Ti3Ta2Ru5 (space group P2/m) by PBEsol → formation enthalpy -0.58 eV/atom
SnGe (space group Pmna), (100) surface, 8.6 Å film, hydrogen-capped by PBEsol → EA 3.89 eV
rhombohedral YLaGeI2 (space group R3m, No. 160), ultrathin sheet, 2 monolayers by r²SCAN (remark: doubtful) → EA 4.69 eV
rock-salt ScP, neutral vacant phosphorus site (Va_{P}), P-rich environment, 32 atoms per supercell by PW91 (remark: doubtful: it includes the strain energy of another functional's geometry) → defect formation energy 2.85 eV
TlTi5Se8 (space group C2/m), neutral Ti vacancy (site 3 of 3), 28-atom cell by PBE → average displacement of first-nearest-neighbor atoms away from the defect site -0.032 Å, largest displacement magnitude among host-lattice atoms 0.629 Å
orthorhombic Cd2SeS (space group Pmn21, No. 31), (100) surface plane, film 4.3 angstroms in thickness by AM05 → EA 3.48 eV
quaternary Heusler AlCoFeV (space group F-43m, No. 216), (110) surface plane, film 6.0 angstroms in thickness by AM05 (remark: doubtful: it includes the strain energy of another functional's geometry) → surface energy γ 2.79 J m⁻²
WSTe (space group R3m), sheet, 2 layers by PBE (remark: doubtful) → EA 5.68 eV
orthorhombic Ta2O5 (space group Cmmm, No. 65), (010) surface plane, film 19.5 angstroms in thickness by PBEsol → surface energy γ 0.75 J m⁻²
orthorhombic Ni3Ru (space group Pmmn, No. 59), (001) surface plane, film 8.6 angstroms in thickness by LDA (remark: doubtful: it includes the strain energy of another functional's geometry) → surface energy γ 3.02 J m⁻²
trigonal SnGe2SeTe2 (space group P3m1, No. 156) by r²SCAN → conduction-band effective mass 0.23 m₀
rhombohedral Ag2ReCl6 (space group R-3, No. 148) by rev-vdW-DF2 → computed band gap 0.50 eV
hexagonal BN (space group P-6m2, No. 187), oxygen replacing nitrogen (O_{N}) (site 2 of 2), 1 out of 18 by r2SCAN+rVV10 → total magnetic moment per cell 1 μB, max. atomic spin moment ms 0.083 μB
Heusler InCu2La by r2SCAN+SOC → electronic DOS in a window of about ±0.4 eV centered on the Fermi energy 0.389 states/eV per atom
hexagonal Zn2SSe (space group P63mc, No. 186), (10-10) surface plane, film 6.8 angstroms in thickness by PBE+D3 → ionization potential 5.71 eV
WSnS2Se2 (space group P3m1) by rev-vdW-DF2 → cell parameter a 3.437 Å, length of lattice vector c 12.61 Å